Calculated properties

Calculations on Rb2K2Mg4BiSb3 (I4mm) with r²SCAN+rVV10 (remark: doubtful: it includes the strain energy of another functional's geometry) yield an energy relative to the composition-weighted average of RbKMg2Bi2 and RbKMg2Sb2 in their P4mm forms of 0.900 meV/atom.